PBEsol predicts that rhombohedral AgAl6 (R-3m) (remark: without LO-TO splitting) has a highest Γ-point phonon frequency of 326 cm-1.

PET-OMat-S (machine-learned potential) gives tetragonal Ti5Zn4Al (P4/mmm) (remark: without LO-TO splitting) a highest Γ-point phonon frequency of 295 cm-1.